DFT results

1. hydroxylated bixbyite In2O3(111), with 3.4 bridging OH per nm², reaction O-SnBr3* + H2O → O-SnBr2(OH)* + HBr (co-reactant's ligand exchange; following O-H* + SnBr4 → O-SnBr3* + HBr; the grafted Sn is bonded to one O and one OH of the surface), 1.78 nm² cell: r²SCAN+rVV10 Bader charge of reacting Sn (TS) 2.21 e, Bader charge of reacting Br (TS) -0.17 e, Bader charge of reacting O (TS) -1.21 e, Bader charge of reacting H (TS) 0.17 e